At the PBEsol + Landauer transport level, Al impurity at the hcp Ru (11-23)[1-100] symmetric tilt GB (substitutional (Ru replaced), solute loading 3.63 atoms per nm²) (remark: the same calculation in r2SCAN missed its lab check on pure metals' clean boundaries; may not be converged) shows an impurity-induced excess boundary resistance (resistance × area) of 0.012 fΩ m², a resistance-area product of 0.660 fΩ m², a ⟨R⟩, average electron reflection probability of 53.3 % and a Landauer conductance divided by cross-sectional area of 0.8085 ×10¹⁵ S/m². According to scalar-relativistic ωB97M-V, a two-atom system of uncharged Sb and Hg in free space (lowest electronic state found, head-on collision, vs. center-of-mass energy) (remark: not checked against measurements) has a turning-point distance for a collision energy of 1 eV of 2.370 angstrom, a turning-point distance for a collision energy of 3 eV of 2.101 angstrom, a turning-point distance for a collision energy of 10 eV of 1.828 angstrom, a turning-point distance for a collision energy of 30 eV of 1.570 angstrom, a turning-point distance for a collision energy of 100 eV of 1.287 angstrom and a turning-point distance for a collision energy of 300 eV of 1.033 angstrom. According to HSE06 on r2SCAN geometries, the 3C polytype of SiC (F-43m) with tin substituting for 3.7% of the carbon at a dopant density of 1.8×10²¹ cm⁻³ (periodic neutral impurities, r2SCAN lattice of the undoped host, spin-orbit coupling neglected) (remark: not checked against measurements; the valence band edge is ill-defined) has a computed mean energy of the lowest impurity band in the gap (above the valence band edge) of 0.10 eV, a computed bottom of the lowest impurity band in the gap (above the valence band edge) of -0.17 eV, a computed top of the lowest impurity band in the gap (above the valence band edge) of 1.54 eV, a filling of the lowest impurity band in the gap of 100 %, a share on Sn of the lowest impurity band in the gap of 41 % and a share on Sn's neighbors of the lowest impurity band in the gap of 25 %. According to r2SCAN+rVV10, the reaction O-InMe2* + NH2 → O-InMe(CH2)* + NH3 (hydrogen abstraction by a radical; following O-H* + InMe3 → O-InMe2* + CH4; the grafted In is bonded to one O and one OH of the surface) on (101) surface of α-cristobalite SiO<sub>2</sub> with 4.9 Q³ silanols per nm² (cell area 1.63 nm²) (remark: not checked against measurements; no other adsorption site was searched) has an energy of adsorption of the unreacted species (exothermic taken as negative) of -0.25 eV. According to r2SCAN with HSE06 band edges, titanium replacing silicon in beta-Si<sub>3</sub>N<sub>4</sub> (remark: less sure for a partly filled d or f shell; the host's gap may be too narrow; this method missed its lab check) has a (0/1−) thermodynamic transition level above the valence band edge of 3.90 eV and a (0/1−) thermodynamic transition level below the conduction band edge of 1.86 eV. According to ωB97M-V/SMD//B3LYP-D4, the aqueous cleavage of the Si-O bond of SiF3-OSiH3 (a cluster model of SiO2) by water (helped by NH4⁺) (associative attack at 1 molar etchant, with 3 more water molecules included explicitly) (remark: this method missed its lab check; the change with temperature is unreliable) has a maximum Gibbs energy rise from the reactants or any minimum to a later transition state at 80 °C of 54.2 kJ mol⁻¹ and a common logarithm of the transition-state theory (TST) rate per bond per second in 1 molar etchant at 80 °C of 4.9. According to r2SCAN+rVV10, polar orthorhombic (Pca21) ZrO<sub>2</sub> with Y on 12.5% of the cation sites and compensating vacancies on 3.12% of the O sites ((111) film, ε<sub>xx</sub> = ε<sub>yy</sub> = 0%, single SQS cell (Zr<sub>28</sub>Y<sub>4</sub>O<sub>62</sub>)) (remark: a more distorted form of the stress-free polar phase is lower) has an effective coordination number around Y of 6.8, a mean bond length at Y sites of 2.298 angstrom, an effective coordination number around Zr of 6.5, a mean bond length at Zr sites of 2.138 angstrom, an effective coordination number around O of 3.3 and a mean bond length at O sites of 2.150 angstrom. According to PBEsol at r2SCAN's lattice, a defect pair of aluminum replacing silicon and a carbon antisite on the silicon site in 4H-SiC (4H polytype, charge -1, C1 symmetry, local vibrational mode: the highest of 3, mostly of atoms other than the defect's C, in a phonon gap) (remark: its lab check passed, but had no case like this) has a harm. freq. of 712 cm^-1. According to PBEsol ΔSCF on r2SCAN+rVV10 geometries, an O atom (bonded to C, and to Mg of the surface; O-C 1.24 Å, O-surface Mg 2.10 Å) of intact adsorbed W(CO)6 on bare MgO(100) (coverage 0.71 per nm²) (remark: its lab check passed, but had no case like this) has an O 1s binding energy (referenced to the vacuum level of the adsorbate-free surface, calibrated to one measured line) of 535.89 eV and a ΔBE(O 1s) vs. the substrate peak of 1.85 eV. According to DFT (r2SCAN), an isolated [111] nanowire with a diameter of 1.46 nm, made of PtAl intermetallic in P2<sub>1</sub>3, No. 198 (wire stoichiometry Al<sub>49</sub>Pt<sub>49</sub>, 98 atoms in the 1D unit cell) (remark: not checked against measurements) has an excess energy with respect to bulk at 0 K of 0.519 eV/atom and an excess energy per unit nominal surface area at 0 K of 2.10 J/m2. According to LAK, Al in Fm-3m, No. 225 (remark: not checked against measurements) has a ρλ at constant λ of 5.42 ×10⁻¹⁶ Ω m². At the RPBE//rev-vdW-DF2 level, the surface reaction SiBr* + H* → HBr* + Si* on the Si-terminated tetragonal MoSi<sub>2</sub>(112) surface (remark: the surface itself rearranges) shows an activation barrier from reactants adsorbed at infinite separation of 1.28 eV. At the DFT-PBEsol level, Ni_3/θ-TaN(0001):NH (1 ML, on the next N sites) (non-reacted adsorption configuration) (remark: the same calculation in r2SCAN+rVV10 missed its lab check; a much lower form may have been missed; rests on an intact structure that is metastable against reacting with the surface; an idealized termination) shows an energy of the heaped or upright form less the flat-lying form of -1.33 eV. According to DFT-PBEsol, the band of the Ge-Si stretch of SiH3 bonded to Ge (2 modes per cell) at the reacting site after the step Si2H6(g) → SiH3* + SiH3* (at two bonded surface atoms (bare Ge and bare Ge)) on Si(110) slab with H atoms on the remaining surface sites (1.3 nm² surface cell) (remark: the product may have lower forms) has an average length of the stretching bonds of 2.393 angstrom. At the transition-state theory on optB88-vdW//r2SCAN+rVV10 level, the reaction Hf(NMe2)4 → C8H23HfN4* + H* (by C-H scission; Hf(NMe2)4 = tetrakis(dimethylamido)hafnium) at a full inhibitor layer of ethanol (bound by EtOH → C2H5O* + ½ H2; 5.9 per nm²) on Mo(110) (clean surface) (A = 1.54 nm², P = 10 Pa) (remark: not checked against measurements; an unconfirmed saddle; with estimated vibrations) shows an Arrhenius activation energy referenced to the adsorbed state at 250 °C of 1.67 eV, a log10 of the rate constant from the adsorbed state in s⁻¹ at 250 °C of -7.0, a log10 of the reverse rate constant in s⁻¹ at 250 °C of 5.2 and a log10 of the reactive sticking probability at 250 °C of -18.8. According to PBEsol + Landauer transport, the CsCl-type RuAl(110) / 6 atomic planes of rock-salt TiN(001) / CsCl-type RuAl(110) junction (listed from the bottom up, matched at 7:10:7 surface cells, strained by up to 0.9%, each crystal's close-packed rows turned from the last one's by 9° then 9°) (remark: the same calculation in r2SCAN missed its lab check on sharp joins of pure metals; an idealized interface) has a resistance-area product of 4.19 fΩ m², a ⟨R⟩, average electron reflection probability of 85.1 % and a Landauer conductance divided by cross-sectional area of 0.2031 ×10¹⁵ S/m². At the DFT-PBEsol level, Hf<sub>0.5</sub>Zr<sub>0.5</sub>O<sub>2</sub> in the tetragonal P42/nmc structure with Ga replacing 6.25% of the cations, charge-balanced by vacancies on 1.56% of the O sites (epitaxial constraint: polar phase (111), biaxial strain +3%, orientation of lowest energy for this phase, 1 SQS, Hf<sub>15</sub>Zr<sub>15</sub>Ga<sub>2</sub>O<sub>63</sub>) (remark: not checked against measurements; the tetragonal cell is distorted, and is tetragonal only on average) shows an orientationally averaged ε<sub>∞</sub> of 5.21. At the PBEsol + spin-orbit coupling + Boltzmann transport level, fcc-Ir(100) + 1 Al adatom/cell (slab supercell with a 118 Å² surface area per side) (remark: the same calculation in r2SCAN missed its lab check) shows a diffusivity of surface scattering, 1 - p (0 if perfectly specular) of 0.400, a one surface's contribution to (ρ − ρ<sub>0</sub>)d in a thick film of 3.07 μΩ cm nm, a defect cross-section for diffuse scattering of 15.5 Å² and an increase in ρt over the clean surface, normalized to 1 defect per nm² of 1.19 μΩ cm nm. At the ωB97X-D3(BJ) level, gaseous PbH2⁻ (doublet, anion of: lead dihydride) shows a vibrational zero-point energy of 0.225 eV. According to RPBE//r2SCAN+rVV10, the reaction 2 As (top layer) → As2(g) + a dimer vacancy (desorption of a group V dimer) at the two atoms of one dimer (bare As and bare As) on clean Ge(001)-2×1 (2.56 nm² cell) (remark: not checked against measurements; no saddle was found) has an activation energy of 3.31 eV. At the rev-vdW-DF2 level, Al(CH<sub>3</sub>)ClI* dissociation into AlClI* and CH<sub>3</sub>* on the Al/Sc-terminated Al<sub>3</sub>Sc(111) surface shows an aluminum-carbon distance in the activated complex (bond being broken) of 2.40 angstrom, a magnitude of the TS imaginary frequency with the slab atoms held fixed of 162 cm^-1, a net Bader charge on the adsorbate in the activated complex of -1.19 e and a zero-point energy contribution to the forward activation barrier of -0.03 eV. According to DFT-PBEsol, a (111) superlattice of perovskite SrTiO3 and LaAlO3 (3 and 1 cation planes in turn, stress-free, space group P1, pseudocubic axes a ≤ b ≤ c) (remark: not checked against measurements) has an a of 3.854 angstrom, a unit-cell dimension b of 3.857 angstrom, a lattice parameter c of 3.874 angstrom, a V/f.u. of 57.57 Å^3, an average M–X–M angle between connected octahedra of 169.4 degrees and a maximum deviation of the cell angles from 90° of 0.1 degrees. According to rev-vdW-DF2//r2SCAN+rVV10, the reaction Zn* + 2 F* + C2H6(g) → Zn vacancy + ZnF(C2H5)(g) + HF(g) at a top Zn atom (originally bonded to 4 F and 1 O) on fluorinated wurtzite ZnO(10-10), with 11.9 F per nm² (1.34 nm² cell) (remark: r2SCAN+rVV10 missed its lab check on which materials etch; the surface is metastable, as it has a lower form) has an overall ΔE per removed atom of 2.85 eV. At the r2SCAN+rVV10 level, the reaction Si-O + H2O → Si-OH + H-O of one molecule with one Si-O bond in a-SiOCN containing 11 at.% H (Si<sub>40</sub>O<sub>40</sub>N<sub>18</sub>C<sub>10</sub>H<sub>14</sub> cell) (for one 1.65 Å Si–O bond selected for low transition-state energy, attacked Si coordinated by 2 O and 2 N, leaving O by 2 Si, Si–O–Si angle 134°) (remark: the glass is a bond-switching model) shows a computed Γ-point band gap of the cell before the molecule is introduced of 4.34 eV, a computed cell bandgap at the Γ point with the molecule adjacent, prior to reaction of 4.33 eV, a computed Γ-point band gap of the cell at the transition state of 4.50 eV and a computed Γ-point electronic gap of the cell in the reaction's final state of 4.46 eV.